{"formula": "amorphous In-Zn mixed oxide with a molar In-to-Zn ratio of 1:3", "case": "O atom (bonded to 2 In and 2 Zn; 3.59 Å from the defect) at interstitial H (charge -1; as H on metal; nearest metals Zn at 1.6 Å, In at 1.9 Å, Zn at 2.7 Å, Zn at 3.0 Å and Zn at 3.1 Å)", "xc": "LAK on r2SCAN geometries", "remark": "such values missed their lab check; a learned potential made the glass; usually not the lowest form at this charge", "¹⁷O C_Q [MHz]": 2.39}
{"formula": "amorphous In-Ga mixed oxide with a molar In-to-Ga ratio of 3:1", "case": "O atom (bonded to 3 In; 3.02 Å from the defect) at an O vacancy holding two H (charge +2; as one H on metal and a hydroxyl; the missing O was bonded to 3 In and 1 Ga; nearest metals In at 2.1 Å, Ga at 2.2 Å, In at 2.2 Å, In at 2.5 Å and In at 3.4 Å)", "xc": "LAK on r2SCAN geometries", "remark": "such values missed their lab check; a learned potential made the glass", "¹⁷O C_Q [MHz]": 4.17}
{"formula": "amorphous In-Ga-Zn oxide (In:Ga:Zn = 2:1:3)", "case": "O atom (bonded to 1 In, 1 Ga and 1 Zn; 2.83 Å from the defect) at interstitial H (charge -1; as H on metal; nearest metals In at 1.8 Å, Ga at 1.9 Å, Zn at 2.5 Å, Zn at 3.2 Å and In at 3.3 Å)", "xc": "HSE06 on r2SCAN geometries", "remark": "such values missed their lab check; a learned potential made the glass; usually not the lowest form at this charge; includes a lasting rearrangement of the glass", "¹⁷O C_Q [MHz]": 4.49}
{"formula": "amorphous In-Zn mixed oxide with a molar In-to-Zn ratio of 1:2", "case": "O atom (bonded to 2 In and 2 Zn; 3.48 Å from the defect) at two interstitial H from a split H2 (charge 0; as one H on metal and a hydroxyl; the metals nearest to either H are Zn at 1.6 Å, Zn at 2.4 Å, Zn at 2.4 Å, Zn at 2.5 Å and In at 2.6 Å)", "xc": "HSE06 on r2SCAN geometries", "remark": "such values missed their lab check; a learned potential made the glass", "¹⁷O C_Q [MHz]": 2.91}
{"formula": "amorphous In-Ga mixed oxide with a molar In-to-Ga ratio of 1:1", "case": "O atom (bonded to 2 In and 1 Ga; 3.55 Å from the defect) at an O vacancy holding one H (charge +1; as H on metal; the missing O was bonded to 1 In and 2 Ga; nearest metals Ga at 1.9 Å, In at 2.2 Å, Ga at 2.4 Å, Ga at 2.9 Å and Ga at 3.5 Å)", "xc": "r²SCAN", "remark": "such values missed their lab check; a learned potential made the glass", "¹⁷O C_Q [MHz]": 4.30, "quadrupolar asymmetry parameter ηQ": 0.52}
{"formula": "amorphous mixed oxide of indium, gallium and zinc in the atomic proportions 5:1:6", "case": "O atom (bonded to 2 In, 1 Ga and 1 Zn at 1.82 to 2.19 Å), quenched sample no. 7, free of defects", "xc": "r²SCAN", "remark": "such values missed their lab check; a learned potential made the glass; the sign means little, as η is near 1", "¹⁷O C_Q [MHz]": -2.10, "quadrupolar asymmetry parameter ηQ": 0.91}
{"formula": "amorphous In-Ga-Zn oxide (In:Ga:Zn = 3:2:1)", "case": "O atom (bonded to 1 In and 2 Ga; 3.41 Å from the defect) at an O vacancy holding one H (charge +1; as H on metal; the missing O was bonded to 1 In, 1 Ga and 1 Zn; nearest metals Ga at 1.7 Å, In at 2.0 Å, Zn at 3.2 Å, Ga at 3.2 Å and In at 3.7 Å)", "xc": "LAK on r2SCAN geometries", "remark": "such values missed their lab check; a learned potential made the glass; includes a lasting rearrangement of the glass", "¹⁷O C_Q [MHz]": 3.73}
{"formula": "amorphous mixed oxide of indium, gallium and zinc in the atomic proportions 1:4:1", "case": "O atom (bonded to 3 Ga; to 4 Ga without the defect; 3.37 Å from the defect) at an O vacancy holding one H (charge -1; as H on metal; the missing O was bonded to 2 Ga and 1 Zn; nearest metals Ga at 1.3 Å, Ga at 1.7 Å, Zn at 2.1 Å, Ga at 3.0 Å and Ga at 3.5 Å)", "xc": "HSE06 on r2SCAN geometries", "remark": "such values missed their lab check; a learned potential made the glass; metals trap two of the electrons, and in HSE06 such forms are almost never as stable as charge +1", "¹⁷O C_Q [MHz]": 5.67}
{"formula": "amorphous mixed oxide of indium, gallium and zinc in the atomic proportions 2:1:2", "case": "O atom (bonded to 2 In and 2 Zn; 3.89 Å from the defect) at an O vacancy (charge 0; the missing O was bonded to 2 Ga and 1 Zn; nearest metals Ga at 1.3 Å, Zn at 1.9 Å, Ga at 2.7 Å, Zn at 2.8 Å and In at 3.4 Å)", "xc": "r²SCAN", "remark": "such values missed their lab check; a learned potential made the glass; includes a lasting rearrangement of the glass", "¹⁷O C_Q [MHz]": 4.06, "quadrupolar asymmetry parameter ηQ": 0.64}
{"formula": "amorphous mixed oxide of indium, gallium and zinc in the atomic proportions 2:3:1", "case": "O atom (bonded to 1 In and 2 Ga; 2.98 Å from the defect) at an O vacancy (charge 0; the missing O was bonded to 1 In, 2 Ga and 1 Zn; nearest metals In at 1.6 Å, Ga at 1.7 Å, Ga at 2.3 Å, Zn at 2.8 Å and Ga at 3.4 Å)", "xc": "LAK on r2SCAN geometries", "remark": "such values missed their lab check; a learned potential made the glass", "¹⁷O C_Q [MHz]": 5.34}
{"formula": "amorphous In-Ga-Zn oxide (In:Ga:Zn = 1:3:2)", "case": "O atom (bonded to 1 In and 2 Ga; 3.76 Å from the defect) at interstitial H (charge +1; as a hydroxyl; nearest metals Ga at 2.4 Å, Zn at 2.6 Å, Ga at 2.7 Å, Ga at 2.9 Å and Zn at 3.0 Å)", "xc": "r²SCAN", "remark": "such values missed their lab check; a learned potential made the glass", "¹⁷O C_Q [MHz]": 5.66, "quadrupolar asymmetry parameter ηQ": 0.46}
{"formula": "amorphous Ga-Zn mixed oxide with a molar Ga-to-Zn ratio of 1:5", "case": "O atom (bonded to 4 Zn; 3.34 Å from the defect) at an O vacancy holding one H (charge -1; as H on metal; the missing O was bonded to 1 Ga and 3 Zn; nearest metals Ga at 1.6 Å, Zn at 1.7 Å, Zn at 2.1 Å, Zn at 2.2 Å and Zn at 3.0 Å)", "xc": "LAK on r2SCAN geometries", "remark": "such values missed their lab check; a learned potential made the glass; it may ionize in a larger cell; metals trap two of the electrons, and in HSE06 such forms are almost never as stable as charge +1", "¹⁷O C_Q [MHz]": -1.28}